We ran rev-vdW-DF2 on Hf in place of one Ru atom 2.1 Å below the Al/Ru-terminated RuAl(110) surface (remark: this method missed its lab check on pure metals) and found that its reaction energy ΔE for host + Hf(s) → Hf-substituted host + Ru(s) is -0.80 eV and its segregation energy E_seg with respect to the same type of site at a depth of 4.2 Å (negative if this site is favoured) is -1.00 eV.
When Sb in place of one Ti atom 1.1 Å below the Si/Ti-terminated Ti5Si3(0001) surface (Sb relaxes off the site) is calculated with r2SCAN+rVV10 on rescaled rev-vdW-DF2 geometries (remark: the same calculation in rev-vdW-DF2 missed its lab check on pure metals; the slab may have a lower magnetic state; not fully relaxed; metastable, as a structure with a displaced host atom lies over 1 eV lower), the Sb-on-Ti defect formation energy E_f (chemical potentials: gas-phase SbH3 − 3/2 H2 for Sb, elemental solid for Ti) is 0.35 eV and the segregation energy E_seg with respect to the same type of site at a depth of 3.8 Å (negative if this site is favoured) is -1.67 eV.